Simulation summary

We ran r²SCAN on HSE06 geometries on vanadium (V, which isn't a vacancy) on Zn's site in wurtzite ZnO (space group P63mc) (charge +1, spin 1, about C3v symmetry, nucleus: Zn with 4 O at 1.95 to 2.02 Å, 3.27 Å from the atom with the most spin, mean of 6 alike) and found that its quadrupole coupling constant of ⁶⁷Zn is 10.2 MHz and its net unpaired spin inside the atomic Voronoi polyhedron is 0.003 electrons. We ran hybrid DFT (HSE06) on a nearest-neighbor Zn_{Si}–S_{Si} pair in Si (charge +1, spin 1/2, about Cs symmetry, nucleus: Zn with 3 Si at 2.34 to 2.41 Å and 1 S at 2.59 Å, part of the defect, 2.41 Å from the atom with the most spin) (remark: probably depends on the cell's size; the sign means little, as η is near 1) and found that its quadrupole coupling constant of ⁶⁷Zn is -39.0 MHz and its EFG asymmetry (Vxx − Vyy)/Vzz is 0.93. When a nearest-neighbor Zn_{Al}–Zn_{Al} pair in α-Al₂O₃ (charge -1, spin 1/2, about C1 symmetry, nucleus: Zn with 6 O at 1.93 to 2.16 Å, part of the defect, 1.96 Å from the atom with the most spin) is calculated with r²SCAN on HSE06 geometries (remark: HSE06, which gave the structure, may spread the hole too far), the quadrupole coupling constant of ⁶⁷Zn is 19.4 MHz and the net unpaired spin inside the atomic Voronoi polyhedron is 0.067 electrons. We ran PBEsol on HSE06 geometries on a nearest-neighbor Mg_{Zn}–Li_{Zn} pair in InGaZnO₄ (space group P2/m, #10) (Ga and Zn ordered in rows, charge 0, spin 1/2, about C1 symmetry, nucleus: Zn with 4 O at 1.97 to 2.03 Å, 2.03 Å from the atom with the most spin) and found that its quadrupole coupling constant of ⁶⁷Zn is 9.55 MHz and its net unpaired spin inside the atomic Voronoi polyhedron is 0.011 electrons. When a nearest-neighbor Zn_{Ga}–Mn_{Ga} pair in GaN (charge +1, spin 1, about Cs symmetry, nucleus: Zn with 4 N at 1.99 to 2.18 Å, part of the defect, 3.24 Å from the atom with the most spin) is calculated with PBEsol on HSE06 geometries, the quadrupole coupling constant of ⁶⁷Zn is 31.1 MHz and the net unpaired spin inside the atomic Voronoi polyhedron is 0.008 electrons.